When Si2Te3 (P6122) is calculated with AMSET without the carriers' screening of phonons (r2SCAN's bands fitted to HSE06's, with spin-orbit coupling), the AMSET electron drift mobility at T = 600 K is 20 cm2/V·s, the AMSET thermopower at n = 10¹⁹ cm⁻³ and T = 600 K is -448 μV K⁻¹, the μ_e (AMSET, 600 K, second-best axis) is 19 cm2/V·s, the polar optical phonon scattering rate of electrons in the pure crystal at 600 K is 48.3 per ps, the polar optical phonon (POP) fraction of intrinsic electron scattering at 600 K is 85 % and the σ (AMSET, n_e = 10¹⁹ cm⁻³, T = 600 K) is 19 S/cm.